## α-cristobalite SiO2(101) with 4.9 single silanols per nm², reaction O-AlEt2* + H2 → O-AlHEt* + C2H6 (co-reactant's ligand exchange; following O-H* + AlEt3 → O-AlEt2* + C2H6; the grafted Al is bonded to one O and one OH of the surface), 1.63 nm² cell
RPBE//r2SCAN+rVV10 results
remark: not checked against measurements
initial-state adsorption energy ΔE_ads (negative if energetically favourable): 0.04 eV
energy of the separated products relative to the separated reactants: -0.59 eV
reaction energy ΔE at the best site sampled, with reactants and products at infinite separation: -0.74 eV
reaction energy ΔE from non-interacting reactants to adsorbed products, desorption not included: 0.06 eV